Calculated properties

| formula | space group | method | remark | K_0 [GPa] |
|---|---|---|---|---|
| Ca4GeAs | P4/mmm, tetragonal | PET-OMat-S (machine-learned potential) | - | 37 |
| Fr3At2IBr3Cl3 | Cm, monoclinic | DFT-PBEsol | - | 11 |
| MgZn3SeTe2S | Pm, monoclinic | DFT-PBEsol | - | 52 |
| AuCuInGaTeSe3 | P1, triclinic | PET-OMat-S (machine-learned potential) | - | 43 |
| HfGe2Si3N8 | R-3m, rhombohedral | DFT-PBEsol | - | 244 |
| Ca4SbAs | P4/mmm, tetragonal | DFT-PBEsol | - | 39 |
| La2AgCuSi2 | P-6m2 | PET-OMat-S (machine-learned potential) | - | 75 |
| LaMn2Sb2 | P-3m1, trigonal | DFT-PBEsol | - | 63 |
| SrMg2In3Pd2 | Cm, monoclinic | DFT-PBEsol | - | 60 |
| Cu2AgZn | P4/mmm, tetragonal | HSE03 | - | 106 |
| K3Au3H4F2 | Cm | DFT-r2SCAN | - | 11 |
| HfAu4 | I4/m | MACE-MPA-0 (machine-learned potential) | - | 154 |
| Al4BAs3Sb2 | Cm | DFT-PBEsol | - | 71 |
| CsRb2At3 | P-3m1, trigonal | DFT (LDA) | - | 13 |
| NbTi3Si4 | Pm, monoclinic | SevenNet-l3i5 (machine-learned potential) | - | 159 |
| MoFe2ScN | P4/mmm, tetragonal | DFT-PBEsol | not the ground state | 195 |